Formula  Symmetry  Theory  Result
Li3TiS3I  No. 6  G₀W₀@r2SCAN  smallest direct energy gap from single-shot GW with r²SCAN orbitals and eigenvalues 2.21 eV; difference between the direct and fundamental band gaps (G0W0 from r2SCAN) 0.00 eV
double perovskite Sr2LuSbO6  No. 14  HSE06  atomic volume 14 Å^3/atom